Relaxed structures from a DFT study of these cases:
- an N vacancy with added 2 H near the interface of Al2SiO5 on GaN(0001)
- an N vacancy near the interface of Al2SiO5 on GaN(0001)

They can include metastable forms and reference structures, such as a clean host or a free molecule. Learned potentials proposed many of the starting structures, and made any amorphous part.

A periodic cell (Al30Ga75H6N74O76Si15, charge +1), relaxed in r2SCAN:
276
Lattice="11.4785 0 0 -0.4415 11.47 0 0.5053 -0.5656 23.5528" pbc="T T T"
N 3.587 0.934 0.024
N 7.235 8.617 0.048
N 0.994 10.147 0.033
N 0.466 1.674 0.057
N 2.696 3.976 0.08
N 8.071 5.564 0.074
N 10.28 7.858 0.06
N 9.378 10.881 0.076
Ga 8.459 0.733 0.509
Ga 5.382 1.507 0.494
Ga 3.636 7.544 0.55
Ga 10.684 3.016 0.646
Ga 7.568 3.747 0.552
Ga 4.508 4.53 0.575
Ga 1.413 5.308 0.624
Ga 9.872 6.017 0.609
Ga 6.695 6.837 0.63
Ga 5.847 9.841 0.574
Ga 2.814 10.567 0.592
Ga 2.243 2.204 0.682
Ga 0.582 8.344 0.654
Ga 8.935 9.091 0.726
Ga -0.334 11.386 0.71
N 8.466 0.696 2.486
N 5.393 1.457 2.473
N 7.59 3.752 2.515
N 4.511 4.513 2.542
N 3.614 7.574 2.54
N 5.842 9.889 2.536
N 2.285 2.207 2.606
N 10.677 2.994 2.587
N 1.418 5.314 2.572
N 9.818 6.052 2.567
N 6.719 6.82 2.585
N 0.558 8.347 2.587
N 8.943 9.109 2.641
N 2.754 10.628 2.551
N -0.351 11.382 2.626
Ga 6.708 0.197 3.171
Ga 3.639 0.936 3.182
Ga 0.512 1.708 3.224
Ga 8.899 2.479 3.171
Ga 5.826 3.239 3.158
Ga 2.747 4.02 3.168
Ga 11.135 4.78 3.205
Ga 8.041 5.535 3.183
Ga 4.943 6.3 3.174
Ga 1.879 7.078 3.231
Ga 10.272 7.827 3.231
Ga 7.153 8.602 3.208
Ga 4.074 9.354 3.183
Ga 1.002 10.128 3.235
Ga 9.346 10.906 3.224
N 6.708 0.19 5.135
N 3.616 0.95 5.139
N 8.903 2.472 5.129
N 5.822 3.236 5.118
N 2.739 4.027 5.12
N 8.04 5.529 5.145
N 4.942 6.304 5.136
N 0.504 1.701 5.162
N 11.133 4.772 5.152
N 1.865 7.085 5.179
N 10.269 7.84 5.182
N 7.153 8.6 5.162
N 4.064 9.369 5.154
N 0.992 10.138 5.187
N 9.358 10.898 5.172
Ga 2.277 2.245 5.722
Ga 11.569 -0.083 5.818
Ga 8.472 0.696 5.789
Ga 5.374 1.463 5.77
Ga 10.667 2.989 5.763
Ga 7.579 3.741 5.771
Ga 4.507 4.518 5.759
Ga 1.421 5.293 5.77
Ga 9.808 6.048 5.772
Ga 6.705 6.807 5.768
Ga 3.641 7.583 5.797
Ga 0.555 8.364 5.829
Ga 8.921 9.107 5.793
Ga 5.827 9.873 5.791
Ga 2.755 10.647 5.828
N 2.216 2.292 7.649
N 8.482 0.683 7.743
N 5.346 1.453 7.724
N 10.657 2.991 7.719
N 7.568 3.725 7.734
N 4.504 4.509 7.721
N 1.411 5.312 7.724
N 9.816 6.049 7.721
N 6.702 6.795 7.725
N 8.931 9.096 7.749
N 5.83 9.862 7.75
N 11.569 -0.097 7.792
N 3.647 7.579 7.754
N 0.574 8.39 7.792
N 2.763 10.669 7.816
Ga 6.694 0.195 8.339
Ga 0.482 1.711 8.332
Ga 2.732 4.047 8.326
Ga 11.135 4.766 8.33
Ga 8.041 5.523 8.308
Ga 3.55 1.043 8.383
Ga 8.912 2.469 8.364
Ga 5.794 3.212 8.39
Ga 4.946 6.277 8.389
Ga 1.883 7.08 8.37
Ga 10.279 7.834 8.357
Ga 7.162 8.573 8.36
Ga 4.075 9.352 8.436
Ga 9.348 10.868 8.417
Ga 1.02 10.166 8.501
N 8.068 5.499 10.241
N 6.731 0.172 10.263
N 0.535 1.681 10.332
N 8.959 2.466 10.33
N 5.769 3.11 10.35
N 2.733 3.992 10.327
N 11.159 4.74 10.291
N 1.902 7.037 10.316
N 10.339 7.803 10.296
N 7.193 8.519 10.312
Ga 2.455 2.049 10.413
N 4.953 6.196 10.369
N 4.131 9.24 10.4
N 9.344 10.844 10.404
N 1.092 10.196 10.542
Ga 7.569 3.731 10.843
Ga 9.831 6.028 10.837
Ga 10.72 2.984 10.944
Ga 1.42 5.279 10.899
Ga 6.732 6.736 10.896
Ga 0.618 8.34 10.938
Ga 5.918 9.828 10.896
Ga 11.538 -0.078 11.026
Ga 8.46 0.695 10.954
Ga 4.506 4.421 11.006
Ga 3.651 7.461 11.041
Ga 8.954 9.002 11.006
Ga 5.318 1.208 11.084
Ga 3.07 10.633 11.28
H 9.065 8.684 12.497
H 2.115 3.277 12.595
O 5.989 10.383 12.608
O 2.242 2.318 12.728
O 7.629 3.828 12.692
O 9.823 5.695 12.698
O 6.84 6.381 12.693
O 8.402 1.067 12.837
O 0.886 8.091 12.76
O 11.119 0.338 12.908
O 5.561 1.84 12.863
O 11.105 3.141 12.881
O 4.152 4.147 12.926
O 1.243 5.351 12.853
O 3.514 7.232 12.916
H 3.539 8.697 13.181
O 3.453 9.734 13.181
Al 7.212 2.274 13.427
Al 0.564 1.753 13.521
Al 11.141 4.82 13.486
Al 8.22 5.425 13.49
Al 3.97 2.171 13.597
Al 2.137 6.591 13.803
Al 9.524 0.142 13.895
O 8.116 10.077 14.027
Si 6.426 10.067 14.098
O 3.447 0.638 14.179
Si 0.503 8.741 14.186
Al 6.356 6.995 14.306
O 1.301 10.121 14.447
Si 4.28 4.687 14.477
O 10.461 8.838 14.519
Si 2.87 10.57 14.463
O 8.12 7.006 14.643
O 5.916 8.613 14.573
O 8.793 4.464 14.856
O 5.551 5.544 14.861
Al 8.8 8.611 14.873
O 7.174 2.372 15.102
O 4.053 3.148 15.135
O 2.96 5.47 15.105
O 1.151 7.486 15.083
O 6.427 -0.322 15.183
O 0.913 1.726 15.161
O 11.222 5.224 15.264
O 9.81 0.745 15.466
O 3.526 10.291 15.947
Si 9.787 4.741 16.024
O 8.584 9.241 16.428
Al 0.086 6.744 16.462
Al 1.056 0.827 16.571
Si 6.691 2.442 16.584
Al 5.633 -0.343 16.716
O 5.3 1.548 16.836
Al 3.611 2.471 16.846
O 10.135 3.353 16.842
O 9.718 6.105 16.949
O 0.773 10.594 16.901
Al 9.498 1.364 17.013
O 1.819 3.524 17.029
Al 2.802 5.098 17.008
O 6.647 3.905 17.206
O 2.705 1 17.256
O 1.466 6.204 17.442
O 11.158 8.166 17.396
O 7.772 1.584 17.526
Al 2.651 10.675 17.485
Al 0.254 3.25 17.727
O 4.061 3.958 17.749
O 3.886 6.645 17.692
O 6.71 6.801 17.704
Si 8.136 9.714 17.849
O 6.523 10.161 17.783
O 11.331 1.399 17.883
Si 0.381 9.435 17.988
O 9.372 -0.269 18.228
Al 8.429 6.743 18.227
O 2.016 9.083 18.238
O 4.213 10.871 18.279
Si 5.329 6.934 18.516
Al 2.414 7.355 18.477
Al 5.626 4.13 18.598
O 8.437 8.452 18.83
O 11.312 4.13 19.157
O 11.222 10.201 19.22
Al 10.742 0.163 19.27
O 8.812 5.309 19.256
O 4.969 8.338 19.256
Al 5.445 10.092 19.257
Al 7.55 1.735 19.396
O 9.175 2.546 19.402
O 5.405 5.625 19.544
O 6.21 2.831 19.621
Si 9.752 4.091 19.655
O 7.097 0.089 19.983
O 2.059 6.971 20.068
O 10.677 0.914 20.912
O 5.355 10.034 21.105
O 1.74 -0.364 21.286
O 7.677 2.002 21.331
O 1.417 2.575 21.295
O 10.112 3.812 21.28
O 2.328 4.735 21.306
O 9.383 7.309 21.294
O 6.351 7.518 21.346
O 8.049 9.864 21.345
O 4.613 2.624 21.399
O 0.234 8.651 21.445
O 2.933 9.062 21.356
Si 6.242 2.949 21.516
O 6.694 4.493 21.488
Al 5.673 5.894 21.514
O 0.265 6.025 21.466
Si 2.427 6.361 21.506
O 4.055 6.693 21.498
Si 6.764 10.809 21.498
Al 9.44 2.148 21.565
Al 0.457 4.241 21.569
Al 4.607 8.451 21.557
Al 7.931 8.148 21.702
Al 0.835 1 21.758
Al 3.052 3.213 21.788
Si 1.519 9.6 21.811
Si 10.869 7.322 21.855
H 4.043 0.366 22.556
H 8.536 5.013 22.607
H 9.88 10.238 22.61
N 7.182 -0.33 23.262
N 9.463 1.941 23.444
N 6.314 2.703 23.409
N 2.314 6.534 23.369
N 11.688 4.178 23.507
N 5.475 5.731 23.528
N 4.627 8.747 23.505

A periodic cell (Al30Ga75H6N74O76Si15, charge +1), relaxed in r2SCAN:
276
Lattice="11.4785 0 0 -0.4415 11.47 0 0.5053 -0.5656 23.5528" pbc="T T T"
N 3.583 0.937 0.027
N 0.991 10.15 0.034
N 0.463 1.677 0.059
N 2.692 3.98 0.085
N 8.069 5.567 0.077
N 10.278 7.86 0.064
N 7.233 8.618 0.051
N 9.374 10.884 0.076
Ga 8.455 0.737 0.503
Ga 5.38 1.507 0.495
Ga 3.634 7.548 0.549
Ga 10.68 3.018 0.646
Ga 7.567 3.749 0.551
Ga 4.505 4.534 0.579
Ga 1.412 5.313 0.628
Ga 9.869 6.021 0.614
Ga 6.692 6.839 0.633
Ga 5.844 9.844 0.573
Ga 2.811 10.57 0.592
Ga 2.24 2.207 0.685
Ga 0.58 8.348 0.657
Ga 8.933 9.094 0.727
Ga -0.337 11.389 0.711
N 8.464 0.701 2.484
N 5.391 1.46 2.475
N 7.589 3.757 2.516
N 4.51 4.518 2.546
N 3.613 7.578 2.541
N 5.841 9.894 2.537
N 2.283 2.211 2.61
N 10.675 2.999 2.587
N 1.417 5.32 2.575
N 9.816 6.057 2.573
N 6.718 6.824 2.589
N 0.556 8.352 2.59
N 8.942 9.113 2.643
N 2.752 10.632 2.552
N -0.353 11.386 2.627
Ga 6.707 0.201 3.171
Ga 3.637 0.94 3.183
Ga 0.508 1.712 3.223
Ga 8.897 2.483 3.172
Ga 5.825 3.243 3.158
Ga 2.746 4.026 3.169
Ga 11.134 4.785 3.207
Ga 8.039 5.539 3.187
Ga 4.942 6.305 3.177
Ga 1.878 7.084 3.233
Ga 10.271 7.833 3.235
Ga 7.152 8.607 3.209
Ga 4.073 9.358 3.183
Ga 1.001 10.132 3.236
Ga 9.344 10.911 3.225
N 6.707 0.196 5.138
N 3.614 0.956 5.142
N 8.901 2.48 5.131
N 5.821 3.242 5.12
N 2.739 4.036 5.12
N 4.943 6.31 5.14
N 0.5 1.706 5.161
N 11.134 4.779 5.155
N 8.039 5.534 5.151
N 1.865 7.093 5.181
N 10.27 7.848 5.187
N 7.154 8.607 5.163
N 4.064 9.375 5.152
N 0.992 10.144 5.188
N 9.358 10.903 5.173
Ga 2.273 2.254 5.716
Ga 11.57 -0.078 5.82
Ga 8.473 0.702 5.787
Ga 5.372 1.468 5.77
Ga 10.666 2.996 5.764
Ga 7.576 3.747 5.773
Ga 4.506 4.524 5.76
Ga 1.421 5.302 5.774
Ga 9.81 6.055 5.775
Ga 6.705 6.816 5.771
Ga 3.64 7.591 5.8
Ga 0.557 8.37 5.835
Ga 8.921 9.113 5.797
Ga 5.825 9.877 5.79
Ga 2.755 10.65 5.829
N 2.207 2.307 7.64
N 8.487 0.691 7.742
N 5.345 1.458 7.729
N 10.654 3.002 7.72
N 7.563 3.733 7.741
N 4.504 4.515 7.725
N 1.414 5.325 7.728
N 9.82 6.058 7.724
N 6.705 6.809 7.728
N 5.83 9.867 7.748
N 11.572 -0.092 7.796
N 3.65 7.588 7.753
N 0.58 8.398 7.797
N 8.932 9.103 7.756
N 2.765 10.67 7.816
Ga 6.701 0.195 8.328
Ga 0.477 1.719 8.329
Ga 2.73 4.058 8.328
Ga 11.139 4.776 8.334
Ga 8.043 5.535 8.305
Ga 3.534 1.047 8.366
Ga 8.911 2.479 8.362
Ga 5.788 3.219 8.391
Ga 4.946 6.288 8.39
Ga 1.893 7.09 8.387
Ga 10.287 7.844 8.361
Ga 7.161 8.587 8.369
Ga 4.079 9.354 8.45
Ga 9.351 10.875 8.419
Ga 1.027 10.172 8.511
N 8.071 5.508 10.237
N 6.728 0.188 10.254
N 0.531 1.689 10.332
N 8.954 2.478 10.331
N 2.731 3.997 10.336
N 11.165 4.75 10.293
N 1.922 7.048 10.328
N 10.353 7.815 10.301
N 7.19 8.545 10.329
Ga 2.452 2.057 10.388
N 5.756 3.108 10.375
N 4.965 6.201 10.352
N 4.147 9.239 10.409
N 9.344 10.857 10.409
N 1.102 10.206 10.557
Ga 7.565 3.741 10.83
Ga 9.837 6.039 10.833
Ga 8.455 0.709 10.944
Ga 5.22 1.209 10.937
Ga 10.72 2.996 10.943
Ga 1.425 5.296 10.92
Ga 6.731 6.75 10.88
Ga 5.91 9.856 10.92
Ga 11.544 -0.072 11.028
Ga 4.496 4.446 11.01
Ga 0.639 8.34 10.955
Ga 8.963 9.011 11.005
Ga 3.673 7.462 11.124
Ga 3.058 10.552 11.357
H 9.078 8.67 12.49
H 2.034 3.293 12.596
O 5.968 10.493 12.637
O 7.607 3.862 12.685
O 9.818 5.72 12.692
O 6.842 6.399 12.674
O 8.445 1.079 12.846
O 2.187 2.343 12.756
O 0.949 8.055 12.776
O 11.128 0.326 12.912
O 11.053 3.134 12.889
O 4.238 4.001 12.938
O 1.212 5.319 12.863
O 3.592 6.863 12.869
O 5.656 1.681 13.019
O 3.353 9.826 13.054
H 5.736 0.72 13.247
Al 0.532 1.761 13.535
Al 7.38 2.341 13.491
Al 11.109 4.816 13.497
Al 8.22 5.471 13.488
Al 3.903 2.218 13.615
Al 2.142 6.589 13.773
Al 9.549 0.107 13.891
O 8.121 10.051 13.997
Si 6.439 10.059 14.099
O 3.441 0.687 14.219
Si 0.533 8.732 14.191
Al 6.315 6.994 14.274
Si 2.859 10.579 14.371
Si 4.274 4.693 14.463
O 5.907 8.619 14.545
O 10.473 8.787 14.485
O 1.273 10.14 14.456
O 8.09 6.999 14.642
O 8.834 4.456 14.808
O 5.561 5.525 14.845
Al 8.812 8.587 14.861
O 2.95 5.443 15.107
O 1.175 7.481 15.093
O 6.449 -0.304 15.165
O 0.865 1.734 15.177
O 7.235 2.377 15.15
O 4.051 3.159 15.16
O 11.223 5.223 15.277
O 9.788 0.718 15.462
O 3.53 10.294 15.878
Si 9.783 4.732 16.023
Al 0.102 6.734 16.45
O 8.586 9.249 16.402
Al 1.057 0.819 16.57
Si 6.7 2.436 16.617
Al 5.614 -0.358 16.684
O 5.31 1.538 16.829
Al 3.61 2.458 16.849
O 10.119 3.339 16.835
O 9.687 6.092 16.941
O 0.76 10.584 16.897
Al 9.496 1.332 17.015
O 1.812 3.502 17.033
Al 2.796 5.074 17
O 2.709 0.98 17.236
O 6.641 3.902 17.226
O 1.463 6.181 17.445
O 11.15 8.149 17.383
Al 2.647 10.643 17.421
O 7.78 1.581 17.554
Al 0.242 3.237 17.72
O 3.886 6.628 17.688
O 6.702 6.789 17.701
O 4.051 3.938 17.768
Si 8.133 9.705 17.83
O 6.522 10.153 17.761
O 11.322 1.385 17.884
Si 0.379 9.417 17.979
O 9.377 -0.285 18.219
Al 8.42 6.73 18.221
O 2.016 9.06 18.204
O 4.202 10.838 18.238
Si 5.323 6.924 18.513
Al 2.413 7.337 18.468
Al 5.611 4.122 18.613
O 8.435 8.443 18.807
O 11.3 4.128 19.143
O 4.968 8.33 19.25
Al 5.438 10.084 19.237
O 11.223 10.177 19.218
Al 10.746 0.141 19.27
O 8.805 5.31 19.266
Al 7.545 1.731 19.413
O 9.167 2.548 19.439
O 6.201 2.822 19.631
O 5.4 5.622 19.55
Si 9.751 4.096 19.662
O 7.096 0.08 19.973
O 2.059 6.973 20.065
O 10.676 0.906 20.908
O 5.347 10.032 21.092
O 1.735 -0.362 21.287
O 7.665 1.988 21.343
O 1.411 2.578 21.302
O 10.119 3.82 21.287
O 2.325 4.737 21.311
O 9.382 7.308 21.296
O 6.348 7.516 21.348
O 8.043 9.86 21.341
O 4.606 2.618 21.409
O 0.23 8.654 21.45
O 2.928 9.061 21.357
Si 6.234 2.944 21.526
O 6.687 4.488 21.492
Al 5.669 5.893 21.517
O 0.27 6.03 21.47
Si 2.421 6.364 21.506
O 4.051 6.694 21.501
Si 6.757 10.804 21.49
Al 9.436 2.15 21.55
Al 0.457 4.245 21.583
Al 4.602 8.452 21.555
Al 7.928 8.145 21.706
Al 0.829 1.001 21.759
Al 3.047 3.215 21.793
Si 1.515 9.603 21.812
Si 10.867 7.324 21.859
H 4.039 0.372 22.559
H 8.537 5.018 22.61
H 9.879 10.239 22.61
N 7.177 -0.331 23.257
N 9.461 1.945 23.436
N 6.31 2.704 23.416
N 2.312 6.538 23.372
N 11.686 4.183 23.516
N 5.472 5.733 23.531
N 4.625 8.751 23.505

A periodic cell (Al30Ga75H6N74O76Si15, charge +1), relaxed in r2SCAN:
276
Lattice="11.4785 0 0 -0.4415 11.47 0 0.5053 -0.5656 23.5528" pbc="T T T"
N 3.581 0.932 0.027
N 0.99 10.147 0.032
N 0.46 1.672 0.052
N 2.687 3.973 0.083
N 8.061 5.563 0.076
N 10.273 7.857 0.06
N 7.227 8.612 0.054
N 9.373 10.88 0.077
Ga 8.453 0.736 0.502
Ga 5.375 1.504 0.498
Ga 7.559 3.744 0.548
Ga 3.631 7.545 0.548
Ga 10.676 3.013 0.639
Ga 4.496 4.53 0.582
Ga 1.408 5.306 0.627
Ga 9.864 6.014 0.604
Ga 6.684 6.833 0.633
Ga 5.84 9.841 0.576
Ga 2.809 10.566 0.594
Ga 2.236 2.201 0.682
Ga 0.578 8.344 0.652
Ga 8.928 9.089 0.723
Ga -0.338 11.386 0.709
N 8.456 0.695 2.482
N 5.385 1.452 2.478
N 7.582 3.746 2.513
N 3.61 7.572 2.541
N 5.835 9.886 2.541
N 2.282 2.2 2.607
N 10.674 2.988 2.582
N 4.502 4.508 2.551
N 1.417 5.307 2.576
N 9.812 6.044 2.562
N 6.71 6.814 2.59
N 0.555 8.341 2.587
N 8.935 9.103 2.638
N 2.749 10.624 2.554
N -0.354 11.38 2.626
Ga 6.7 0.194 3.174
Ga 3.632 0.93 3.19
Ga 0.512 1.707 3.225
Ga 8.896 2.477 3.164
Ga 5.818 3.233 3.161
Ga 2.741 4.009 3.18
Ga 11.133 4.775 3.201
Ga 8.035 5.527 3.177
Ga 4.932 6.295 3.18
Ga 1.879 7.071 3.23
Ga 10.266 7.819 3.218
Ga 7.145 8.598 3.206
Ga 4.066 9.35 3.189
Ga 0.999 10.123 3.236
Ga 9.339 10.903 3.208
N 6.697 0.184 5.144
N 3.611 0.937 5.149
N 8.903 2.47 5.122
N 5.814 3.227 5.125
N 2.735 4.006 5.135
N 11.135 4.766 5.147
N 8.034 5.516 5.14
N 4.929 6.296 5.144
N 0.512 1.702 5.165
N 1.871 7.072 5.177
N 10.261 7.826 5.165
N 7.144 8.593 5.163
N 4.055 9.365 5.162
N 0.987 10.129 5.192
N 9.348 10.892 5.151
Ga 11.555 -0.082 5.793
Ga 8.47 0.694 5.768
Ga 5.359 1.456 5.785
Ga 2.285 2.225 5.761
Ga 10.669 2.985 5.76
Ga 7.572 3.729 5.766
Ga 4.499 4.509 5.77
Ga 1.423 5.282 5.776
Ga 9.805 6.035 5.761
Ga 6.697 6.792 5.754
Ga 3.637 7.584 5.816
Ga 0.549 8.341 5.806
Ga 8.922 9.1 5.767
Ga 5.815 9.864 5.797
Ga 2.751 10.641 5.849
N 8.485 0.688 7.718
N 5.331 1.443 7.747
N 2.241 2.252 7.7
N 10.666 2.987 7.713
N 7.561 3.709 7.736
N 4.498 4.498 7.734
N 1.423 5.298 7.726
N 9.814 6.028 7.709
N 6.697 6.772 7.707
N 8.939 9.085 7.722
N 11.539 -0.092 7.756
N 3.649 7.593 7.779
N 0.562 8.348 7.76
N 5.821 9.849 7.767
N 2.739 10.658 7.85
Ga 6.706 0.195 8.299
Ga 0.491 1.703 8.336
Ga 11.148 4.759 8.331
Ga 8.04 5.508 8.292
Ga 10.274 7.808 8.336
Ga 7.176 8.544 8.302
Ga 8.922 2.468 8.353
Ga 5.787 3.208 8.392
Ga 2.727 4.021 8.359
Ga 4.937 6.272 8.394
Ga 1.89 7.065 8.387
Ga 0.957 10.136 8.396
Ga 9.329 10.863 8.387
Ga 3.541 1.018 8.499
Ga 4.054 9.363 8.507
N 6.757 0.182 10.226
N 8.07 5.478 10.223
N 0.503 1.671 10.307
N 8.964 2.477 10.325
N 2.728 3.99 10.332
N 11.181 4.742 10.287
N 1.93 7.042 10.328
N 10.334 7.763 10.28
N 7.267 8.458 10.253
N 5.765 3.112 10.394
N 4.958 6.191 10.355
N 0.819 10.118 10.399
N 9.284 10.836 10.377
N 4.206 9.263 10.49
Ga 2.386 2.095 10.669
Ga 6.072 9.797 10.746
H 1.747 10.399 10.717
Ga 7.576 3.73 10.836
Ga 9.831 5.996 10.825
Ga 8.454 0.725 10.94
Ga 5.264 1.254 10.913
Ga 10.73 2.999 10.946
Ga 6.73 6.708 10.868
Ga 0.592 8.26 10.942
Ga 11.431 -0.044 11.004
Ga 4.473 4.443 11.032
Ga 1.444 5.277 10.954
Ga 8.988 8.977 10.982
Ga 3.679 7.475 11.13
Ga 3.948 10.646 11.912
H 9.056 8.68 12.477
O 5.908 10.313 12.549
O 2.262 1.993 12.586
O 7.622 3.881 12.686
O 9.827 5.698 12.688
O 6.852 6.417 12.669
O 8.403 1.089 12.839
O 0.972 8.2 12.754
O 11.1 0.335 12.874
O 11.119 3.135 12.864
O 4.155 4.025 12.919
O 1.182 5.441 12.856
O 3.594 6.892 12.873
O 5.633 1.79 13.157
Al 0.657 1.74 13.429
O 3.446 9.713 13.37
Al 7.372 2.381 13.515
Al 11.146 4.811 13.487
Al 8.234 5.488 13.486
Al 3.772 2.219 13.594
H 5.673 0.953 13.683
Al 2.142 6.649 13.783
Al 9.542 0.139 13.878
O 8.062 10.093 13.965
Si 6.388 10.037 14.077
Si 0.514 8.816 14.182
Al 6.314 6.982 14.279
O 3.578 0.681 14.386
Si 4.224 4.709 14.437
O 10.445 8.899 14.43
O 1.263 10.212 14.519
O 8.102 7.021 14.625
O 5.925 8.605 14.6
Si 2.859 10.597 14.56
O 8.788 4.484 14.834
O 5.538 5.511 14.813
Al 8.792 8.628 14.825
O 6.309 -0.296 15.075
O 0.935 1.714 15.098
O 3.964 3.19 15.139
O 2.93 5.501 15.106
O 1.123 7.533 15.066
O 7.333 2.33 15.187
O 11.206 5.239 15.266
O 9.811 0.715 15.459
Si 9.771 4.755 16.018
O 3.502 10.28 16.053
Al 0.082 6.767 16.44
O 8.56 9.284 16.367
Al 1.054 0.856 16.542
Si 6.711 2.446 16.619
Al 5.576 -0.337 16.692
O 5.308 1.562 16.8
Al 3.601 2.486 16.823
O 10.104 3.364 16.837
O 9.689 6.12 16.939
Al 9.486 1.355 16.995
O 1.775 3.545 17.022
Al 2.773 5.104 16.989
O 0.762 10.638 16.964
O 6.629 3.916 17.211
O 2.689 1.037 17.279
O 1.449 6.229 17.433
O 11.139 8.197 17.358
O 7.776 1.593 17.575
Al 2.628 10.715 17.568
Al 11.7 3.265 17.731
O 4.034 3.964 17.749
O 3.872 6.659 17.694
O 6.689 6.799 17.685
O 6.495 10.19 17.724
Si 8.114 9.733 17.798
O 11.304 1.414 17.866
Si 0.357 9.446 18.004
O 9.364 -0.268 18.195
Al 8.405 6.75 18.208
O 1.988 9.097 18.281
O 4.208 10.93 18.328
Si 5.316 6.944 18.507
Al 2.399 7.366 18.476
Al 5.596 4.133 18.6
O 8.409 8.471 18.776
O 11.286 4.145 19.163
O 4.983 8.357 19.244
Al 5.453 10.115 19.249
O 11.171 10.181 19.242
Al 10.722 0.163 19.255
O 8.791 5.331 19.259
Al 7.533 1.739 19.419
O 9.151 2.569 19.458
O 5.395 5.636 19.541
O 6.187 2.831 19.621
Si 9.732 4.119 19.673
O 7.121 0.072 19.975
O 2.056 6.968 20.067
O 10.664 0.92 20.899
O 5.354 10.041 21.105
O 1.73 -0.363 21.279
O 7.646 1.988 21.345
O 1.402 2.578 21.296
O 10.1 3.839 21.298
O 2.324 4.734 21.31
O 9.38 7.312 21.29
O 6.345 7.518 21.347
O 4.596 2.609 21.407
O 0.233 8.651 21.448
O 2.93 9.069 21.354
O 8.05 9.856 21.356
Al 9.423 2.162 21.542
Si 6.22 2.944 21.526
O 6.675 4.488 21.489
Al 5.663 5.896 21.51
O 0.266 6.029 21.469
Si 2.42 6.36 21.506
O 4.048 6.7 21.499
Si 6.766 10.803 21.501
Al 0.449 4.245 21.573
Al 4.603 8.459 21.555
Al 7.925 8.141 21.712
Al 0.819 0.999 21.75
Al 3.038 3.209 21.79
Si 1.515 9.603 21.808
Si 10.865 7.324 21.855
H 4.039 0.364 22.558
H 8.526 5.013 22.608
H 9.876 10.236 22.611
N 7.178 -0.332 23.265
N 9.454 1.944 23.43
N 6.301 2.703 23.417
N 2.309 6.533 23.371
N 11.684 4.179 23.51
N 5.465 5.729 23.53
N 4.622 8.748 23.506
